SrAg2SnO4 [Pbcm]; DFT (r2SCAN); calculated band gap 1.3 eV
Mg2Si5N8 [Cc]; hybrid DFT (HSE06); calculated band gap 4.7 eV
SrTcO3 [Cmc2_1]; hybrid DFT (HSE06); calculated band gap 2.8 eV
Sr2Zn2SnN4 [R-3m]; hybrid DFT (HSE06); calculated band gap 1.5 eV